Simulation summary

formula, case, theory, remark, surface excess stress parallel to the cell edge of length 5.22 Å (positive values indicate tension) [N/m], surface stress τ transverse to the 5.22 Å unit-cell edge (τ > 0 tensile) [N/m], absolute in-plane shear surface stress parallel to the 5.22 Å cell edge [N/m]
unsupported 6-cation-layer (011) slab cleaved from ferroelectric o-HfO2 (Pca21), "polarization along c, 1 OH⁻ adsorbed on the positive surface and 1 H⁺ on the negative surface per 37 Å² cell", r2SCAN+rVV10, not checked against measurements, -0.17, 3.96, 0.16